Relaxed structures from a DFT study of interstitial O near the interface of amorphous HfO2 on amorphous InGaZnO4

They can include metastable forms and reference structures, such as a clean host or a free molecule. Learned potentials proposed many of the starting structures, and made any amorphous part.

A periodic cell (Ga20Hf40In20O161Zn20, charge -1, net moment 1 μB), relaxed in HSE06:
261
Lattice="11 0 0 0 11 0 0 0 26.3517" pbc="T T T"
O 7.845 0.828 0.058
O 5.947 8.414 0.105
In 1.663 9.338 0.237
O 4.215 5.779 0.395
O 5.07 0.114 0.504
O 3.37 8.305 0.659
In 9.468 2.067 0.837
Ga 1.045 4.252 0.872
Zn 5.239 2.022 1.041
O 10.83 5.672 1.068
O 0.144 8.075 1.113
O 7.648 9.619 1.541
O 7 5.319 1.641
Zn 6.948 7.416 1.55
Ga 8.914 5.362 1.721
In 4.82 9.529 1.795
In 9.716 9.568 1.829
O 0.765 10.346 1.882
Zn 7.255 0.487 2.047
In 1.949 1.039 1.974
O 8.814 7.217 2.142
O 0.897 2.837 2.152
O 1.994 5.263 2.22
In 3.633 6.566 2.245
O 3.716 2.122 2.31
O 6.687 2.36 2.37
O 9.296 3.705 2.501
Ga 0.648 6.741 2.454
O 9.242 0.856 2.629
O 5.336 7.707 2.763
O 3.234 10.414 2.869
Zn 6.19 4.14 2.956
O 1.99 7.835 3.05
Zn 2.976 3.693 3.097
O 5.893 10.771 3.4
O 4.55 4.853 3.597
Ga 1.655 9.593 3.561
Zn 4.302 0.857 3.75
Zn 8.231 2.477 3.775
In 0.122 3.977 3.818
O 10.655 6.026 3.853
O 10.21 9.254 3.884
O 1.223 0.562 4.128
In 9.131 7.452 4.419
In 10.193 0.326 4.562
O 7.615 5.929 4.554
In 5.788 7.097 4.713
O 1.982 3.897 4.786
Ga 6.887 10.29 4.847
O 7.29 8.551 4.94
O 3.674 6.835 4.982
O 10.166 2.681 5.131
O 6.844 3.208 5.051
O 8.205 0.593 5.238
O 3.785 1.611 5.436
O 2.019 9.387 5.435
In 3.611 4.846 5.622
Ga 7.242 4.77 5.914
Zn 5.48 2.118 6.036
In 2.014 0.602 6.086
Ga 2.988 8.014 6.161
O 6.022 0.026 6.332
O 5.62 5.561 6.364
O 9.861 7.504 6.454
O 10.946 10.736 6.488
Zn 0.34 8.772 6.707
O 4.725 8.467 6.765
Ga 10.642 3.046 6.88
Ga 7.757 0.95 7.061
O 0.043 4.747 7.449
O 8.31 4.892 7.421
O 1.792 7.427 7.41
Ga 4.871 10.147 7.471
O 0.994 1.919 7.584
O 3.255 4.519 7.639
Ga 9.748 6.093 7.563
O 6.487 2.214 7.706
O 9.205 2.162 7.73
Zn 5.551 6.961 7.729
O 3.128 10.711 7.697
Zn 1.702 5.616 8.114
O 8.456 10.607 8.111
In 10.4 0.394 8.419
O 7.178 7.298 8.702
O 0.58 9.549 8.834
In 7.828 3.436 8.912
Zn 2.042 2.291 9.13
O 5.726 10.411 9.055
Ga 2.354 10.005 9.243
Ga 4.202 4.551 9.286
O 4.518 6.444 9.292
O 10.244 6.671 9.32
In 7.552 9.204 9.27
Zn 5.522 1.408 9.433
O 3.947 2.696 9.549
O 6.112 4.486 10.022
Ga 10.886 8.333 10.045
O 3.617 8.913 9.99
O 2.386 5.434 10.149
O 2.161 0.486 10.264
O 7.196 1.966 10.286
O 10.101 0.933 10.383
In 6.336 6.608 10.547
O 8.992 3.973 10.618
Ga 3.149 7.162 10.551
O 9.27 9.029 10.602
Ga 9.613 5.698 10.767
O 1.38 2.779 10.929
Ga 4.91 9.879 11.05
O 1.372 7.93 11.069
O 6.475 8.796 11.088
O 5.054 0.701 11.289
In 8.35 0.697 11.371
Zn 0.655 0.662 11.536
In 3.394 1.862 11.546
Ga 1.7 4.427 11.646
O 8.177 6.45 11.605
Zn 6.795 3.394 11.681
O 10.972 5.222 11.912
O 4.553 6.764 11.893
O 3.507 3.934 12.14
In 9.846 3.292 12.496
In 8.581 8.476 12.538
O 0.299 10.011 12.569
O 4.207 9.46 12.723
O 7.943 2.21 12.895
Ga 4.476 5.235 12.881
Ga 1.042 8.378 12.944
O 8.142 10.549 13.031
O 10.803 1.631 13.186
O 6.203 4.559 13.169
O 2.677 1.079 13.323
O 1.987 6.748 13.437
O 10.384 7.53 13.363
Zn 5.49 8.25 13.373
O 1.194 3.98 13.58
Zn 7.763 5.84 13.729
O 7.199 7.654 13.782
Zn 10.288 10.794 13.946
O 9.376 4.658 14.022
Hf 0.214 5.771 14.13
Zn 3.314 10.373 14.125
Hf 1.466 2.183 14.455
Hf 7.464 1.044 14.643
O 4.246 5.547 14.703
O 1.866 8.92 14.717
O 5.687 2.33 15.086
Hf 2.985 7.183 15.225
O 4.695 8.262 15.216
Hf 5.675 4.294 15.39
O 9.016 10.984 15.41
O 0.713 0.396 15.514
O 8.471 2.44 15.73
O 7.326 5.293 15.743
O 6.104 10.934 15.695
O 1.637 5.714 15.801
O 2.901 2.677 15.852
O 0.139 2.878 15.908
O 10.199 6.061 15.933
O 3.424 10.783 16.045
Hf 9.186 4.339 16.256
Hf 4.546 1.348 16.547
Hf 10.061 1.257 16.594
O 7.561 8.392 16.659
Hf 5.787 9.128 16.663
Hf 1.344 9.795 16.67
O 10.852 8.336 17.043
O 2.433 7.899 17.101
O 5.385 4.285 17.325
Hf 0.627 6.478 17.423
Hf 1.759 3.383 17.487
O 10.847 4.327 17.694
O 5.128 7.455 17.802
O 10.468 10.653 17.797
Hf 9.028 8.917 17.913
O 8.277 4.647 18.026
O 5.88 1.515 18.072
Hf 6.628 6.075 18.09
O 9.328 2.038 18.306
O 3.481 2.306 18.274
O 2.276 10.288 18.322
O 2.083 5.198 18.533
O 5.103 9.938 18.485
O 7.969 10.507 18.538
O 1.047 1.921 18.55
O 8.066 7.309 18.931
Hf 3.52 8.537 18.983
Hf 5.27 3.25 19.215
O 10.575 6.169 19.21
Hf 9.743 3.843 19.367
Hf 9.629 0.479 19.634
O 5.729 5.362 19.626
O 1.622 7.811 19.619
Hf 6.274 0.192 19.716
Hf 2.554 0.877 19.659
O 9.917 8.933 19.875
O 6.923 2.814 20.247
O 4.623 1.321 20.381
Hf 1.304 5.798 20.359
O 0.498 0.177 20.555
Hf 9.235 6.973 20.583
O 4.189 7.597 20.606
O 2.995 9.957 20.579
O 9.732 2.222 20.748
O 0.43 4.035 20.686
O 8.749 4.981 20.722
O 4.104 3.838 20.774
O 8.052 0.205 20.903
Hf 0.771 9.155 20.991
O 2.267 1.982 21.378
O 5.964 9.855 21.355
Hf 4.514 5.728 21.554
O 0.062 7.056 21.656
Hf 0.379 2.248 21.911
Hf 7.575 3.741 21.94
O 7.944 7.766 21.87
O 2.429 5.951 21.979
O 6.342 5.316 22.157
Hf 4.141 2.341 22.331
Hf 4.131 9.245 22.253
Hf 7.883 9.755 22.329
O 2.02 8.697 22.532
O 10.067 9.562 22.48
O 4.078 0.224 22.827
O 6.19 2.494 22.952
O 4.944 7.385 23.073
O 4.075 4.282 23.2
O 8.826 2.734 23.256
O 0.63 0.795 23.435
O 8.425 5.265 23.365
Hf 7.011 6.77 23.503
Hf 1.399 7 23.453
O 0.445 3.373 23.581
O 8.504 0.039 23.934
O 7.015 8.869 23.955
O 3.253 2.076 24.276
Hf 10.419 10.373 24.326
Hf 7.399 1.779 24.495
Hf 9.688 4.241 24.506
O 10.894 6.054 24.484
O 3.85 9.275 24.491
O 6.092 0.235 24.6
O 2.82 6.369 24.667
O 0.607 8.617 24.848
Hf 4.106 0.225 24.892
O 5.811 5.835 24.909
Hf 1.216 2.028 25.035
Hf 3.978 4.362 25.182
O 8.184 7.273 25.194
Hf 4.443 7.423 25.352
O 8.231 3.217 25.682
O 10.737 0.791 25.846
O 5.468 3.122 25.819
Hf 7.292 9.889 25.771
Hf 10.081 7.207 25.933
O 9.357 9.341 25.881
O 2.333 0.395 26.122
O 10.817 3.304 26.08
O 2.312 3.609 26.058
O 8.861 5.512 26.095
Zn 6.826 4.648 26.167

A periodic cell (Ga20Hf40In20O161Zn20, charge -1, net moment 1 μB), relaxed in HSE06:
261
Lattice="11 0 0 0 11 0 0 0 26.3517" pbc="T T T"
O 7.873 0.947 0.078
O 8.166 7.551 0.104
O 5.836 8.655 0.084
In 1.636 9.325 0.225
O 4.339 5.784 0.434
O 4.906 0.27 0.543
Ga 0.881 4.358 0.726
O 3.334 8.284 0.662
In 9.51 2.182 0.853
O 10.378 5.654 0.932
Zn 5.153 2.125 1.028
O 0.131 7.987 1.115
O 7.662 9.707 1.54
O 7.188 5.422 1.709
Zn 6.98 7.551 1.669
In 4.763 9.614 1.76
O 0.706 10.326 1.849
In 1.875 1.046 1.905
In 9.696 9.523 1.923
Zn 7.228 0.577 2.002
O 0.743 2.852 1.981
O 1.84 5.384 1.989
In 3.591 6.659 2.194
O 3.593 2.193 2.265
Ga 8.985 5.555 2.29
O 6.574 2.428 2.375
Ga 0.591 6.758 2.456
O 9.219 3.687 2.64
O 8.782 7.468 2.588
O 9.198 0.909 2.664
O 5.326 7.787 2.762
Zn 2.923 3.828 2.931
Zn 6.162 4.237 2.877
O 3.156 10.443 2.854
O 1.915 7.833 3.122
O 5.843 10.849 3.372
O 4.497 4.934 3.48
Ga 1.556 9.623 3.588
Zn 4.213 0.928 3.706
O 10.489 5.893 3.69
Zn 8.103 2.457 3.78
In 0.089 3.837 3.788
O 10.356 9.336 3.981
O 1.197 0.636 4.109
In 10.171 0.418 4.597
O 1.975 4.029 4.623
O 7.637 5.986 4.603
In 9.105 7.623 4.628
In 5.782 7.161 4.713
Ga 6.81 10.377 4.835
O 3.674 6.866 4.955
O 7.237 8.649 5.041
O 6.781 3.243 5.066
O 10.215 2.642 5.212
O 8.159 0.643 5.253
O 3.732 1.685 5.413
O 2.034 9.444 5.449
In 3.612 4.865 5.56
Ga 7.223 4.792 5.922
In 2 0.629 6.087
Zn 5.426 2.147 6.062
Ga 2.989 8.041 6.137
O 5.956 0.087 6.329
O 5.598 5.596 6.329
O 9.899 7.529 6.54
O 10.942 10.766 6.514
O 4.718 8.486 6.758
Zn 0.385 8.822 6.773
Ga 10.63 3.057 6.951
Ga 7.724 0.971 7.084
O 8.3 4.897 7.427
O 1.807 7.438 7.392
O 0.042 4.768 7.463
Ga 4.853 10.161 7.476
O 0.99 1.932 7.615
O 3.263 4.514 7.58
Ga 9.731 6.089 7.62
O 6.459 2.234 7.72
Zn 5.536 6.975 7.721
O 3.114 10.731 7.714
O 9.182 2.174 7.771
Zn 1.722 5.622 8.092
O 8.434 10.61 8.104
In 10.378 0.397 8.44
O 7.169 7.289 8.694
In 7.79 3.451 8.932
O 0.577 9.543 8.853
O 5.726 10.412 9.048
Zn 2.028 2.272 9.161
Ga 4.189 4.544 9.254
O 4.496 6.443 9.263
In 7.534 9.197 9.267
Ga 2.357 10.005 9.259
Zn 5.495 1.394 9.447
O 10.225 6.671 9.356
O 3.929 2.693 9.555
O 6.092 4.486 9.998
O 3.61 8.91 10.018
O 2.388 5.402 10.117
Ga 10.878 8.334 10.074
O 2.148 0.475 10.287
O 7.166 1.962 10.296
O 10.082 0.919 10.403
In 6.31 6.599 10.544
Ga 3.143 7.139 10.544
O 8.989 3.964 10.619
O 9.252 9.025 10.603
Ga 9.604 5.687 10.801
O 1.346 2.76 10.945
O 1.373 7.896 11.068
O 6.461 8.77 11.081
Ga 4.901 9.844 11.1
O 5.026 0.671 11.3
In 8.319 0.674 11.37
Zn 0.642 0.623 11.553
In 3.378 1.849 11.568
Ga 1.696 4.412 11.633
O 8.152 6.436 11.618
Zn 6.774 3.361 11.698
O 10.989 5.209 11.904
O 4.532 6.736 11.871
O 3.475 3.917 12.158
In 9.862 3.238 12.468
In 8.57 8.454 12.54
O 0.281 9.95 12.548
O 4.234 9.425 12.787
O 7.939 2.173 12.892
Ga 4.451 5.227 12.886
Ga 1.044 8.326 12.95
O 8.04 10.506 13
O 6.169 4.527 13.139
O 10.786 1.571 13.189
O 2.642 1.029 13.318
O 10.378 7.49 13.342
O 2.002 6.704 13.439
Zn 5.525 8.279 13.499
O 1.161 3.923 13.591
Zn 7.74 5.799 13.704
O 7.224 7.641 13.833
O 9.387 4.614 13.972
Zn 10.314 10.727 13.957
Hf 0.222 5.734 14.118
Zn 3.269 10.334 14.147
Hf 1.441 2.133 14.467
Hf 7.426 0.963 14.617
O 4.255 5.525 14.712
O 1.845 8.863 14.727
O 5.66 2.256 15.073
Hf 2.984 7.151 15.257
O 4.712 8.218 15.327
Hf 5.659 4.234 15.399
O 8.979 10.883 15.358
O 0.68 0.318 15.497
O 7.34 5.182 15.636
O 8.444 2.349 15.703
O 6.1 10.829 15.72
O 2.887 2.629 15.846
O 1.646 5.677 15.809
O 0.103 2.785 15.928
O 10.202 6.012 15.898
O 3.354 10.752 16.051
Hf 9.187 4.268 16.169
Hf 4.538 1.264 16.534
Hf 10.007 1.152 16.555
Hf 1.315 9.739 16.715
Hf 5.851 9.033 16.781
O 7.518 8.028 16.919
O 2.405 7.861 17.124
O 10.811 8.255 17.116
O 5.399 4.266 17.333
Hf 0.599 6.407 17.433
Hf 1.774 3.351 17.486
O 10.887 4.333 17.637
O 10.507 10.603 17.779
O 8.305 4.601 17.913
O 5.103 7.404 17.906
O 5.868 1.464 18.043
Hf 9.044 8.737 18.122
Hf 6.745 6.093 18.159
O 9.334 1.94 18.287
O 3.486 2.274 18.258
O 2.264 10.262 18.345
O 2.103 5.149 18.542
O 5.109 9.914 18.512
O 7.96 10.381 18.522
O 1.041 1.995 18.669
Hf 3.55 8.495 19.018
Hf 5.239 3.197 19.172
O 8.133 7.172 19.19
Hf 9.831 3.716 19.271
O 10.583 6.146 19.292
Hf 9.7 0.367 19.635
Hf 6.328 0.237 19.749
Hf 2.582 0.834 19.684
O 5.821 5.286 19.687
O 1.662 7.771 19.671
O 9.989 9.055 19.924
O 6.844 2.483 20.204
O 4.575 1.253 20.363
O 8.578 4.702 20.432
Hf 1.37 5.777 20.367
O 0.562 0.172 20.597
O 3.025 9.92 20.6
O 9.723 2.161 20.748
O 0.399 4.042 20.693
O 4.249 7.571 20.65
O 4.186 3.803 20.802
O 8.125 0.134 20.893
Hf 9.252 6.571 20.888
Hf 0.792 9.121 21.026
O 2.308 2.002 21.371
O 6.018 9.884 21.435
Hf 4.637 5.696 21.593
O 0.139 7.013 21.718
Hf 0.418 2.23 21.847
Hf 7.571 3.527 21.779
O 7.956 7.761 21.832
O 2.528 5.912 21.976
Hf 4.156 2.305 22.347
O 6.477 5.158 22.271
Hf 4.183 9.223 22.258
Hf 7.944 9.721 22.349
O 10.107 9.559 22.528
O 2.075 8.666 22.557
O 8.93 5.462 22.718
O 4.088 0.218 22.841
O 6.184 2.38 22.916
O 5.121 7.381 23.078
O 4.152 4.276 23.224
O 8.716 2.829 23.29
O 0.668 0.834 23.416
O 0.435 3.391 23.487
Hf 7.231 6.65 23.501
Hf 1.504 6.964 23.464
O 8.516 0.088 23.951
O 7.381 8.671 24.084
O 3.293 2.086 24.311
Hf 9.7 4.366 24.341
Hf 10.438 10.465 24.326
O 3.889 9.25 24.453
Hf 7.328 1.876 24.599
O 0.061 6.014 24.561
O 6.132 0.188 24.678
O 2.952 6.354 24.671
O 0.618 8.603 24.838
Hf 4.112 0.204 24.909
O 5.908 5.884 24.929
Hf 1.223 2.102 24.984
O 8.546 6.055 25.035
Hf 4.016 4.393 25.193
Hf 4.563 7.453 25.329
O 8.275 3.455 25.676
O 10.744 0.932 25.832
O 5.567 3.141 25.77
Hf 10.086 7.305 25.843
Hf 7.413 9.865 25.778
O 10.779 3.414 25.914
O 9.509 9.468 25.91
O 2.288 3.699 26.021
O 2.279 0.357 26.065
Zn 6.919 4.794 26.239

A periodic cell (Ga20Hf40In20O161Zn20, charge -2), relaxed in HSE06:
261
Lattice="11 0 0 0 11 0 0 0 26.3517" pbc="T T T"
O 5.944 8.409 0.039
O 7.886 0.768 0.05
In 1.63 9.312 0.227
O 4.204 5.789 0.39
O 4.855 0.211 0.575
O 3.364 8.314 0.668
In 9.478 2.05 0.834
Ga 1.038 4.24 0.891
Zn 5.196 2.073 1.055
O 10.807 5.624 1.115
O 0.141 8.03 1.076
O 7.604 9.548 1.474
Zn 6.951 7.445 1.567
O 6.989 5.339 1.658
Ga 8.914 5.348 1.683
In 4.845 9.546 1.762
In 9.705 9.569 1.837
Zn 7.232 0.453 1.944
O 0.782 10.327 1.895
In 1.978 1.022 1.951
O 0.88 2.809 2.154
O 2.003 5.255 2.225
In 3.607 6.595 2.224
O 8.817 7.208 2.169
O 3.696 2.148 2.357
O 6.663 2.345 2.369
Ga 0.616 6.733 2.443
O 9.271 3.687 2.51
O 9.221 0.829 2.625
O 5.318 7.715 2.748
Zn 6.178 4.138 2.93
O 3.257 10.398 2.897
Zn 2.962 3.715 3.124
O 1.966 7.823 3.055
O 5.921 10.776 3.377
O 4.564 4.867 3.623
Ga 1.676 9.589 3.557
Zn 4.32 0.853 3.745
Zn 8.191 2.443 3.738
In 0.098 3.97 3.807
O 10.67 6.025 3.889
O 10.172 9.254 3.891
O 1.226 0.549 4.131
In 9.119 7.435 4.411
In 10.194 0.327 4.551
O 7.607 5.908 4.567
In 5.775 7.053 4.681
O 1.962 3.903 4.808
Ga 6.891 10.274 4.831
O 7.262 8.527 4.935
O 3.67 6.832 5.005
O 10.182 2.662 5.137
O 6.855 3.173 5.074
O 8.208 0.571 5.243
O 3.788 1.597 5.442
O 2.006 9.373 5.444
In 3.602 4.84 5.634
Ga 7.234 4.746 5.92
Zn 5.482 2.102 6.037
In 2.011 0.596 6.081
Ga 2.982 8.01 6.18
O 6.025 0.009 6.326
O 5.612 5.535 6.38
O 9.845 7.502 6.46
O 10.941 10.733 6.491
Zn 0.328 8.768 6.685
O 4.708 8.463 6.798
Ga 10.651 3.039 6.877
Ga 7.76 0.94 7.053
O 8.303 4.886 7.43
O 1.779 7.424 7.426
O 0.034 4.739 7.466
Ga 4.869 10.148 7.471
O 0.997 1.912 7.591
Ga 9.741 6.088 7.564
O 6.487 2.195 7.717
O 9.207 2.157 7.73
O 3.242 4.511 7.654
Zn 5.557 6.954 7.721
O 3.127 10.717 7.702
Zn 1.692 5.613 8.121
O 8.453 10.608 8.123
In 10.402 0.392 8.419
O 7.179 7.295 8.703
O 0.578 9.552 8.843
In 7.835 3.423 8.913
Zn 2.048 2.293 9.129
O 5.722 10.407 9.061
Ga 2.352 10.005 9.242
Ga 4.203 4.549 9.289
O 4.522 6.441 9.295
O 10.242 6.667 9.324
In 7.551 9.2 9.271
Zn 5.529 1.406 9.436
O 3.953 2.694 9.555
O 6.114 4.481 10.025
Ga 10.886 8.329 10.044
O 3.612 8.909 9.991
O 2.389 5.434 10.16
O 2.166 0.484 10.27
O 7.202 1.962 10.297
O 10.107 0.931 10.385
In 6.339 6.601 10.545
O 8.988 3.968 10.629
Ga 3.15 7.16 10.553
O 9.269 9.024 10.605
Ga 9.613 5.693 10.771
O 1.384 2.781 10.928
Ga 4.91 9.88 11.041
O 1.37 7.925 11.073
O 6.473 8.791 11.09
O 5.058 0.701 11.292
In 8.36 0.694 11.38
Zn 0.66 0.657 11.54
In 3.397 1.862 11.547
O 8.179 6.449 11.608
Zn 6.808 3.396 11.684
Ga 1.703 4.426 11.654
O 10.972 5.218 11.915
O 4.557 6.759 11.897
O 3.51 3.931 12.149
In 9.853 3.291 12.507
In 8.586 8.472 12.543
O 0.293 10.005 12.57
O 4.204 9.458 12.713
O 7.95 2.206 12.905
Ga 4.485 5.229 12.886
Ga 1.041 8.373 12.947
O 8.148 10.544 13.037
O 10.808 1.626 13.186
O 6.211 4.557 13.173
O 2.674 1.078 13.318
O 1.986 6.738 13.434
O 10.384 7.525 13.373
Zn 5.487 8.241 13.352
O 1.192 3.973 13.582
Zn 7.766 5.838 13.745
O 7.197 7.652 13.782
O 9.38 4.655 14.031
Zn 10.293 10.794 13.954
Hf 0.216 5.765 14.139
Zn 3.317 10.371 14.117
Hf 1.471 2.177 14.465
Hf 7.47 1.048 14.655
O 4.252 5.542 14.707
O 1.869 8.915 14.707
O 5.689 2.329 15.099
Hf 2.986 7.18 15.222
O 4.697 8.255 15.198
Hf 5.679 4.292 15.406
O 9.023 10.988 15.417
O 0.715 0.397 15.511
O 8.475 2.438 15.749
O 7.335 5.287 15.748
O 6.105 10.928 15.682
O 1.64 5.709 15.799
O 2.906 2.675 15.857
O 0.138 2.88 15.91
O 10.207 6.052 15.946
O 3.41 10.79 16.029
Hf 9.196 4.334 16.277
Hf 4.549 1.341 16.561
Hf 10.07 1.255 16.611
O 7.581 8.38 16.648
Hf 5.803 9.112 16.639
Hf 1.36 9.799 16.674
O 10.868 8.332 17.03
O 2.445 7.897 17.093
O 5.388 4.297 17.333
Hf 0.644 6.481 17.43
Hf 1.764 3.375 17.5
O 10.842 4.306 17.721
O 5.146 7.462 17.798
O 10.492 10.642 17.79
Hf 9.045 8.906 17.906
O 8.278 4.638 18.041
O 5.911 1.546 18.056
Hf 6.634 6.076 18.101
O 9.331 2.011 18.329
O 3.496 2.301 18.277
O 2.292 10.282 18.322
O 5.097 9.967 18.411
O 1.061 1.897 18.532
O 2.091 5.197 18.53
O 7.991 10.498 18.513
O 8.076 7.308 18.934
Hf 3.537 8.543 18.997
Hf 5.301 3.257 19.239
O 10.584 6.189 19.201
Hf 9.727 3.816 19.394
Hf 9.658 0.448 19.649
O 5.738 5.369 19.631
O 1.637 7.813 19.612
Hf 6.289 0.184 19.663
Hf 2.582 0.864 19.67
O 9.924 8.947 19.865
O 6.967 2.881 20.27
O 4.667 1.33 20.372
Hf 1.312 5.806 20.358
O 0.55 0.166 20.53
Hf 9.251 6.968 20.584
O 4.202 7.575 20.596
O 3.057 9.96 20.577
O 0.442 4.033 20.66
O 9.771 2.189 20.763
O 4.133 3.826 20.795
O 8.785 4.981 20.766
O 8.043 0.219 20.88
Hf 0.785 9.159 21.008
O 5.962 9.825 21.203
O 2.299 1.977 21.379
Hf 4.508 5.728 21.579
O 0.069 7.059 21.652
Hf 0.414 2.267 21.916
O 7.973 7.776 21.868
Hf 7.565 3.778 22.005
O 2.415 5.924 21.986
O 6.352 5.365 22.171
Hf 4.205 9.238 22.28
Hf 7.832 9.749 22.271
Hf 4.176 2.327 22.354
O 10.108 9.602 22.434
O 2.062 8.678 22.507
O 4.165 0.215 22.837
O 6.205 2.48 22.987
O 4.846 7.316 23.079
O 4.095 4.274 23.223
O 8.818 2.743 23.3
O 0.651 0.802 23.409
O 8.396 5.304 23.419
Hf 6.994 6.863 23.521
Hf 1.393 7.003 23.461
O 0.438 3.396 23.576
O 6.601 9.011 23.692
O 8.469 10.92 23.942
O 3.257 2.06 24.276
Hf 10.452 10.376 24.302
O 10.868 6.077 24.489
O 3.79 9.276 24.509
Hf 7.412 1.738 24.553
Hf 9.658 4.271 24.552
O 6.083 0.242 24.745
O 2.786 6.344 24.686
O 0.609 8.631 24.794
Hf 4.093 0.217 24.928
O 5.854 5.912 24.935
O 8.29 7.792 24.902
Hf 1.204 2.052 25.024
Hf 3.958 4.373 25.203
Hf 4.415 7.434 25.342
Hf 7.42 9.707 25.618
O 8.214 3.209 25.725
O 10.699 0.867 25.768
O 5.459 3.177 25.85
Hf 9.982 7.253 25.878
O 9.527 9.495 26.026
O 2.257 0.385 26.098
O 10.817 3.33 26.083
O 2.317 3.589 26.081
O 8.808 5.57 26.104
Zn 6.839 4.693 26.164
